DFT results

[DFT-r2SCAN] Sc2Pt8P [P4/mmm]: volume = 15.7 Å³ per atom